{"formula": "first transition state of Mo-O bond breaking in the aqueous etching of MoO₃ by H₃PO₄ (modeled with the MoO₂(OH)-OMoO₂OH cluster)", "case": "4 further explicit waters, etchant at 1 mol/L, a path on which the metal first binds the new group; at this point: Mo-O forms", "xc": "ωB97M-V/SMD//B3LYP-D4", "Mo-O WBO (bond to leaving group)": 0.85, "partial charge on the central Mo from IAO population analysis [e]": 1.95, "leaving-oxygen IAO charge [e]": -0.81, "forming-bond Mo–O Wiberg index": 0.04}
{"formula": "bare W(110) slab", "case": "C atom (in C8H21N2Si; bonded to 2 H, N and C; C-N 1.49 Å, C-C 1.51 Å) of reacted SiH2(NEt2)2 (split into C8H21N2Si (on W) and H (on W)), adsorbate coverage of 0.67 per nm²", "xc": "r²SCAN ΔSCF on r²SCAN+rVV10 geometries", "remark": "its lab check passed, but had no case like this; other products may be lower", "C 1s core-level binding energy (CLBE, Fermi-level reference, aligned to one measured peak) [eV]": 285.91}
{"formula": "hydroxylated monoclinic-phase HfO₂(001) at 7.6 bridging OH per nm²", "case": "reaction O-H* + TiCl4 → O-TiCl3* + HCl (first ligand exchange), cell area 1.06 nm²", "xc": "HSE06-D3(BJ)//r²SCAN+rVV10", "remark": "not checked against measurements", "reactant adsorption energy (negative if bound) [eV]": -2.42, "energy of the separated products relative to the separated reactants [eV]": -1.51, "energy of the separated products relative to the separated reactants for the best site identified [eV]": -1.85, "reaction energy ΔEr before product desorption, referenced to the separated reactants [eV]": -2.10, "E_des of the gas-phase product [eV]": 0.59}
{"formula": "amorphous indium gallium zinc oxide with an atomic ratio of In:Ga:Zn = 3:1:1", "case": "O atom (bonded to 3 In and 1 Ga at 1.94 to 2.41 Å), sample 8, generated by quenching, no defect introduced", "xc": "r²SCAN with semicore states", "remark": "such values missed their lab check; a learned potential made the glass; the sign means little, as η is near 1", "C_Q (e²qQ/h) of ¹⁷O [MHz]": 1.77}
{"formula": "Si vacancy with added 4 H near the interface of Si₂N₂O on Si(001)", "case": "located in Si, interface 1 at a distance of 3.5 Å", "xc": "HSE06 hybrid DFT", "remark": "one site in one model; a broken-symmetry spin state; not checked against measurements", "reaction energy ΔE for passivation with a reservoir of H₂ molecules (Fermi level in the middle of the silicon band gap, negative when exothermic) [eV]": -3.89}
{"formula": "unmodified GaN (101̄0) surface", "case": "ordered monolayer of the sulfonic acid C8H18O3S (R-SO3H → RSO3* + H*, R = octyl, H* on a surface anion), 1-molecule cell, 3.04 molecules/nm²", "xc": "r²SCAN+rVV10 on rev-vdW-DF2 geometries", "remark": "not checked against measurements", "ΔE_rxn per molecule (vs uncoated surface + gas, negative if favourable) [eV]": -4.71}
{"formula": "CoSi₂", "case": "open [112̄] step on the (111) surface, CaF2 type, unreconstructed, intact Si-Co-Si terrace layer, step height 1 layer, vicinal plane (597), terrace width 13.2 Å, 3rd lowest-energy edge (PBEsol, midpoint μ), min. CN = 4 at Co, ΔN_Si = −1 per period vs. bulk + terraces, for Co with CN = 6 (r_cut = 2.76 Å)", "xc": "DFT (PBEsol)", "displacement u⊥ from the bulk lattice site (normal to the vicinal plane, positive outwards) [Å]": -0.07, "average bond length change relative to bulk [%]": -0.8, "mean energy of the filled d states (EF set to zero) [eV]": -1.99}
{"formula": "amorphous In-Ga-Zn oxide (In:Ga:Zn = 3:2:1)", "case": "O atom (bonded to 2 In, 1 Ga and 1 Zn; 2.80 Å from the defect) at an O vacancy (charge 0; the missing O was bonded to 3 In and 1 Zn; nearest metals In at 1.9 Å, Zn at 1.9 Å, In at 2.1 Å, In at 3.2 Å and Zn at 3.5 Å)", "xc": "LAK on r²SCAN geometries", "remark": "such values missed their lab check; a learned potential made the glass; it may ionize in a larger cell; the sign means little, as η is near 1", "C_Q (e²qQ/h) of ¹⁷O [MHz]": 1.51}
{"formula": "perovskite CaTiO3 with 1 Bi for Ca and 1 Sc for Ti in 8 formula units", "case": "one quasi-random cell, stress-free", "xc": "HSE06 on r²SCAN+rVV10 geometries", "remark": "not checked against measurements; the perovskite cell's tilts and polarity may come from its cation order", "relative energy ΔE referenced to 0.875 perovskite CaTiO₃ and 0.125 perovskite BiScO₃ [meV per formula unit]": 52.5}
{"formula": "H₂O₂-induced oxidation in water of the Ga–P linkage in a Ga(OH)₂(H₂O)–PH₂ cluster representing GaP", "case": "6 additional explicit water molecules, 1 M etchant, stepwise oxidation", "xc": "PBE0-D3(BJ)/SMD//B3LYP-D4", "remark": "this method missed its lab check; the metal has fewer neighbors than in many solids, so may react far more easily than its film; the metal may hold too few waters; ωB97M-V's barriers on metals are below measured ones", "Gibbs energy of activation at 25 °C taken as the largest increase from the reactants or any preceding minimum [kJ/mol]": 84.0, "per-bond log10 TST rate (rate in s⁻¹) for 1 M etchant at T = 25 °C": -1.9}
{"formula": "Cl-covered Si₀.₅Ge₀.₅(100)(2×1) (two Cl per dimer, one on each atom)", "case": "one impact of a neutral 25 eV Xe atom, normal incidence, aimed 0.1 Å from the highest Si atom, on a line passing 0.64 Å from an Cl 1.9 Å above the top and 0.10 Å from an Si at the top, slab at 0 K, depths below the host's highest atom, negative above it", "xc": "r²SCAN molecular dynamics", "remark": "one trajectory, not a mean", "projectile kinetic energy Ek at time 1.3 fs [eV]": 25.02, "projectile kinetic energy Ek at time 11.6 fs [eV]": 24.98, "projectile kinetic energy Ek at time 22.3 fs [eV]": 24.41, "projectile kinetic energy Ek at time 33.4 fs [eV]": 21.11, "projectile kinetic energy Ek at time 43.3 fs [eV]": 14.33, "projectile kinetic energy Ek at time 46.2 fs [eV]": 12.48}
{"formula": "reaction Ni(dmap)2(g) + 2 AlH(CH3)2(g) → Ni(s) + 2 Al(dmap)(CH3)2(g) + H2(g)", "case": "dmap: 1-dimethylamino-2-propoxide", "xc": "CCSD(T) with measured sublimation enthalpies", "ΔH_rxn(298 K) [eV]": -4.68}
{"formula": "rhombohedral Bi₂Se₃", "case": "interstitial Pt atom", "xc": "HSE06 hybrid DFT", "nearest-neighbor Pt-Se distance (charge state +4) [Å]": 2.54, "nearest-neighbor Pt-Se distance (charge state +2) [Å]": 2.52, "nearest-neighbor Pt-Se distance (charge state 0) [Å]": 2.38}
{"formula": "amorphous InGaO_x (In/Ga = 2/1)", "case": "Ga atom (neighbours O at 1.83, 1.84 and 1.86 Å; H at 1.61 Å; nearest metal Ga at 3.06 Å; 1.61 Å from the defect) at an O vacancy holding two H (charge +2; as one H on metal and a hydroxyl; the missing O was bonded to 2 In and 2 Ga; nearest metals Ga at 1.8 Å, Ga at 1.9 Å, In at 2.7 Å, In at 3.2 Å and Ga at 3.5 Å)", "xc": "HSE06 ΔSCF on r²SCAN geometries", "remark": "not checked against measurements; a learned potential made the glass; includes a lasting rearrangement of the glass; without the cell's charged background, about 0.2 eV higher per unit of positive charge", "core-electron binding energy shift ΔCEBE of Ga 2p from the Ga mean in the defect-free film [eV]": 0.64}
{"formula": "InP", "sg": "F4̄3m, No. 216", "case": "ordered alloy formed by replacing 1 out of every 8 In atoms with Mg, In₇MgP₈ (F4̄3m), uncharged cell, stretched in the [111] direction with all other strains free to relax", "xc": "DFT (PBEsol)", "true tensile stress σ at ε = 1% [GPa]": 0.79, "true tensile stress σ at ε = 2.5% [GPa]": 2.00, "true tensile stress σ at ε = 5% [GPa]": 4.10, "true tensile stress σ at ε = 7.5% [GPa]": 6.31, "true tensile stress σ at ε = 10% [GPa]": 8.42, "true tensile stress σ at ε = 12.5% [GPa]": 10.2}
{"formula": "Ti₃AlC(001)/a-HfO₂/Ti₃AlC(001) MIM structure", "case": "O atom (bonded to 1 Ti at 1.95 Å and 3 Hf at 2.03 to 2.70 Å; 2.8 Å from the defect's centre; 1.9 Å into the amorphous HfO2 from the electrode's outer plane) at interstitial N (0.3 Å outside the electrode's outer plane) in a stack", "xc": "LAK ΔSCF on r²SCAN geometries", "remark": "atoms' shifts narrowly missed their lab check; one small model of the interface; the stack's own moments are left out; the oxide's binding energies are probably too high", "O 1s core-electron binding energy (CEBE) from the Fermi level, with one-line calibration to experiment [eV]": 531.15}